Formula & System & Method & Remark & Result \\
\hline
a 4-atom Ti cluster on bare monoclinic HfO2(-111) & lowest form found, unreacted with the surface & r2SCAN+rVV10 & this method missed its lab check & energy per atom relative to the bulk metal 1.26 eV; energy released per atom on forming the adsorbed cluster from free gas-phase atoms (positive if exothermic) 3.62 eV \\
2-atom Pd cluster on CH$_3$-terminated Si(111), with one CH$_3$ per top-layer Si atom & lowest-energy geometry found, no chemical reaction with the support & rev-vdW-DF2 & the same calculation in r2SCAN+rVV10 missed its lab check; an atom lies within the surface; the lowest form lies wholly beneath the top layer; a much lower form may have been missed; rests on an intact structure that is metastable against reacting with the surface; a lower structure may have been missed; the heaped form may be barely stable, or a saddle; the flat form isn't level & energy per atom relative to the bulk metal 0.91 eV; energy released per atom on forming the adsorbed cluster from free gas-phase atoms (positive if exothermic) 3.11 eV \\
2-atom Pd cluster on TiN(111) capped by 1 ML F occupying the N sites of the following layer & lowest-energy geometry found, no chemical reaction with the support & RPBE & the same calculation in r2SCAN+rVV10 missed its lab check; rests on an intact structure that is metastable against reacting with the surface; this method wrongly makes the bulk metal magnetic; an idealized termination & energy per atom relative to the bulk metal 2.55 eV \\
3-atom Pd cluster on a free-standing MoS$_2$ monolayer with 1/16 of the top-layer S atoms removed & lowest-energy geometry found, no chemical reaction with the support & rev-vdW-DF2 & the same calculation in r2SCAN+rVV10 missed its lab check; the flat form isn't level & energy per atom relative to the bulk metal 0.94 eV; energy released per atom on forming the adsorbed cluster from free gas-phase atoms (positive if exothermic) 3.08 eV \\
a 3-atom Pd cluster on bare RuO2(110) & lowest form found, unreacted with the surface & r2SCAN+rVV10 & this method missed its lab check; the slab's magnetism may be an artefact; this method wrongly makes the bulk metal magnetic; a cluster changed between flat and heaped in this method & energy per atom relative to the bulk metal 1.28 eV \\
Nb_4/ML-MoTe$_2$ (ML = monolayer) & lowest-energy geometry found, no chemical reaction with the support & rev-vdW-DF2 & the same calculation in r2SCAN+rVV10 missed its lab check & energy per atom relative to the bulk metal 2.77 eV \\